{"compound": "Ag2Na", "space_group": "#227", "method": "r2SCAN", "shear modulus [GPa]": 23, "Young's modulus [GPa]": 60}
{"compound": "Pt2PdSb2", "space_group": "#166", "method": "r2SCAN+rVV10", "shear modulus [GPa]": 34, "Young's modulus [GPa]": 94}
{"compound": "Fe5Al2Si", "space_group": "I4/mmm", "method": "r2SCAN", "shear modulus [GPa]": 67, "Young's modulus [GPa]": 174}
{"compound": "dehydrated dioptase (CuSiO3)", "method": "r2SCAN", "shear modulus [GPa]": 35, "Young's modulus [GPa]": 93}
{"compound": "FeSb3C8N8H20F24", "space_group": "P1", "method": "r2SCAN+rVV10", "shear modulus [GPa]": 10, "Young's modulus [GPa]": 25}
{"compound": "BaZnAs2O7", "space_group": "P21/c", "method": "r2SCAN", "shear modulus [GPa]": 30, "Young's modulus [GPa]": 77}
{"compound": "ZnTa2C", "space_group": "#194", "method": "r2SCAN", "shear modulus [GPa]": 110, "Young's modulus [GPa]": 277}
{"compound": "Zn7Ni8VO16", "space_group": "R-3m", "method": "r2SCAN+U", "shear modulus [GPa]": 87, "Young's modulus [GPa]": 228}
{"compound": "AlCdPd2", "space_group": "#225", "method": "r2SCAN", "shear modulus [GPa]": 28, "Young's modulus [GPa]": 79}
{"compound": "ZnAgB4C16N16", "space_group": "#12", "method": "r2SCAN+rVV10", "shear modulus [GPa]": 7, "Young's modulus [GPa]": 20}
{"compound": "Ba3Ga2O6", "space_group": "I4/mmm", "method": "r2SCAN", "shear modulus [GPa]": 49, "Young's modulus [GPa]": 128}
{"compound": "ZrAsSe", "space_group": "#12", "method": "r2SCAN+rVV10", "shear modulus [GPa]": 73, "Young's modulus [GPa]": 179}
{"compound": "Hf4ScC3N2", "space_group": "#166", "method": "r2SCAN", "shear modulus [GPa]": 194, "Young's modulus [GPa]": 461}
{"compound": "Ta2Ba3S7", "space_group": "#139", "method": "r2SCAN", "shear modulus [GPa]": 39, "Young's modulus [GPa]": 101}
{"compound": "Ti3O5", "space_group": "#12", "method": "r2SCAN+U", "shear modulus [GPa]": 58, "Young's modulus [GPa]": 153}
{"compound": "liebenbergite (Ni2SiO4)", "method": "r2SCAN+U+rVV10", "shear modulus [GPa]": 82, "Young's modulus [GPa]": 211, "experiment": "shear modulus 80 GPa (olivine, single crystal, 298 K, isotropic average)"}